When TaCr2Hg2S6 (No. 12) is calculated with r2SCAN+rVV10, the average volume per atom is 22 Å3/atom. We ran r²SCAN on IrRu3Ti4 (No. 47) and found that its imaginary part of the interband dielectric function at 0.5 eV is 41, its imaginary part of the interband dielectric function at 0.75 eV is 30, its imaginary part of the interband dielectric function at 1 eV is 22, its imaginary part of the interband dielectric function at 1.25 eV is 19, its imaginary part of the interband dielectric function at 1.5 eV is 20 and its imaginary part of the interband dielectric function at 2 eV is 34.